Computed values

formula & symmetry & functional & ħω_p (intraband, unscreened) [eV] & smallest eigenvalue of the unscreened plasma frequency tensor [eV] & lowest plasmon frequency [eV] & negative of the ratio of the real to the imaginary part of the permittivity at 633 nm & solar absorptance of an opaque sample [%] & daylight transmission at 10 nm thickness [%] \\
\hline
VMoRuPt intermetallic & Pmmm & r2SCAN meta-GGA & 6.81 & 6.56 & 12.83 & 0.06 & 33 & 11 \\